Calculated properties

| Compound | Symmetry | Case | Method | Remark | Result |
|---|---|---|---|---|---|
| RbIF | - | (101) film, about 8 Å thick (on the ordered crystal's own axes) | DFT (PBEsol) | - | conduction band minimum below the vacuum level 2.69 eV |
| Ta2Ni3Ge | P63/mmc | (10-10) surface, 4.2 Å film | DFT (PBEsol) | - | E_surf 2.81 J/m^2 |
| Ta5NbN3 | R3 | Ti substituting for Ta (site 3 of 3), 1 in 20 | r2SCAN+SOC | doubtful: it includes the strain energy of another functional's geometry | substitution energy -1.15 eV |
| AlGa3NP3 | Pmm2 | - | DD-RSH-CAM | - | calculated widest gap in the density of states around EF 1.564 eV; calculated gap between the highest occupied and lowest unoccupied levels 1.564 eV |
| lithium niobite (NbLiO2) | - | point defect Ir_Li, 25% Ir doping | DFT (r2SCAN) | doubtful: the moment doesn't fit the electron count, so bands are partly filled on this k-mesh | net μ_spin per cell 1.747 μB; maximum atom-resolved spin moment 1.665 μB |
| Ti3LaO7 | P21/m | point defect N_O (site 5 of 7), substituted fraction x = 1/28 | mBEEF | doubtful: it includes the strain energy of another functional's geometry | substitution energy 2.67 eV |
| Al3Y2Si2 | C2/m | (001) facet, 19.3 Å thick film | DFT (r2SCAN) | - | electronic DOS in a window of about ±0.2 eV centered on the Fermi energy 0.391 states/eV per atom |
| TiSe2 | Fd-3m | - | optB88-vdW | doubtful: it includes the strain energy of another functional's geometry | enthalpy of formation -1.17 eV/atom |
| α-RuP4 | P21/c | (010) surface, 7.0 Å film | hybrid DFT (HSE06) | - | VBM depth below vacuum 5.57 eV |
| Ta2W3MoN6 | Cm | neutral N vacancy (next to 1 Ta and 5 W), 36-atom cell | r2SCAN+SOC | - | electronic DOS in a window of about ±0.4 eV centered on the Fermi energy 0.361 states/eV per atom |
| ordered Cd0.4Zn0.6O | R-3m | point defect In_Cd, substituted fraction x = 1/8 | r2SCAN+D4 | - | substitution energy -0.13 eV |
| Ca2CoNiO2 | I-42m | - | hybrid DFT (HSE06) | doubtful: it includes the strain energy of another functional's geometry | formation energy referenced to the P42/mmc phases of CaNiO and CaCoO -10.10 meV per atom |
| Sn2AuNi2 | P3m1 | (11-20) facet, 4.3 Å thick film | DFT (r2SCAN) | - | average nearest-neighbor distance 2.572 Å; film thickness (nucleus to nucleus) 2.695 Å; smallest interatomic separation 2.559 Å |
| Al2Y3 | P4/mbm | - | DFT (r2SCAN) | - | electronic DOS in a window of about ±0.4 eV centered on the Fermi energy 1.044 states/eV per atom |
| Mo2Rh2Pt5 | C2/m | (100) surface, 12.4 Å film | DFT (r2SCAN) | - | average nearest-neighbor distance 2.666 Å; film thickness (nucleus to nucleus) 10.88 Å; smallest interatomic separation 2.593 Å |
| RuLiO3 | R-3c | point defect Ca_Li, substituted fraction x = 1/8 | r2SCAN-L | doubtful: a missing or small moment may come from starting with too little spin, or none | electronic DOS in a window of about ±0.4 eV centered on the Fermi energy 0.651 states/eV per atom |
| Sc2AlNbO7 | Cm | (010) surface, 4.4 Å film | SevenNet-l3i5 (machine-learned potential) | - | E_surf 1.24 J/m^2 |
| Sc2AlN3 | I4/mmm | - | hybrid DFT (HSE06) | - | calculated energy gap 1.31 eV |
| HfTi3CN3 | Amm2 | point defect Zr_Ti (next to 1 C and 5 N), 8.33% Zr doping | r2SCAN+SOC | - | electronic DOS in a window of about ±0.4 eV centered on the Fermi energy 0.348 states/eV per atom |
| Co3Hf2Sc2 | R-3m | - | hybrid DFT (HSE06) | doubtful: it includes the strain energy of another functional's geometry | enthalpy of formation -0.11 eV/atom |
| chalcopyrite ZnGeSb2 | I-42d | - | DFT (LDA) | - | bulk elastic modulus 60 GPa |
| Au2Pd6Pt | C2/m | neutral point defect V_Au, periodic cell with 36 atoms | DFT (r2SCAN) | - | mean outward relaxation of the nearest neighbours around the defect -0.055 Å; greatest distance moved by any host atom 0.109 Å |
| ordered MoGe0.5Si1.5 | P4mm | (110) facet, 6.8 Å thick film | mBEEF | - | vacuum work function 4.36 eV |
| Ti2TaCu6 | P6/mmm | (11-20) surface, 10.9 Å film | hybrid DFT (HSE06) | - | calculated energy gap 0.00 eV |
| ordered Ga0.5Al0.5P0.5As0.5 | P3m1 | neutral point defect As_Al, vs. pure elements, 36 atoms/cell | hybrid DFT (HSE06) | doubtful: it includes the strain energy of another functional's geometry | ΔEf 2.98 eV |
| ZrHf2S4Te2 | C2/m | two-dimensional crystal, 2-layer-thick film | HSE12s+SOC | - | calculated lowest direct band-gap energy E_dir 0.665 eV |
| infinite-layer CuSrO2 | P4/mmm | point defect Al_Cu, 25% Al doping | HISS | doubtful: the average over energy may be far from the value at the Fermi level itself, and can even change the other way | electronic DOS in a window of about ±0.4 eV centered on the Fermi energy 0.002 states/eV per atom |
| SnIn3Ag12 | Fmmm | neutral point defect Ag_In (site 1 of 2), vs. pure elements, 32 atoms/cell | PET-OMat-S (machine-learned potential) | - | ΔEf 0.04 eV |
| paramelaconite (Cu4O3) | - | point defect Li_Cu (4-fold site), substituted fraction x = 1/16 | DFT (r2SCAN) | - | electronic DOS in a window of about ±0.4 eV centered on the Fermi energy 0.307 states/eV per atom; spin polarisation of the electronic states near the Fermi level 31.23 %; net μ_spin per cell 6.012 μB; maximum atom-resolved spin moment 0.595 μB |
| Sc4Y2O9 | Cm | neutral point defect O_i, periodic cell with 30 atoms | DFT (LDA) | - | calculated widest gap in the density of states around EF 3.258 eV; calculated gap between the highest occupied and lowest unoccupied levels 3.258 eV |
| NiRuScSi2 | I-4m2 | (100) facet, 11.5 Å thick film | optPBE-vdW | - | electronic DOS in a window of about ±0.2 eV centered on the Fermi energy 0.541 states/eV per atom |
| AlB2-type ScB2 | - | point defect Cl_B, substituted fraction x = 1/16 | SevenNet-0 (machine-learned potential) | - | substitution energy 2.51 eV |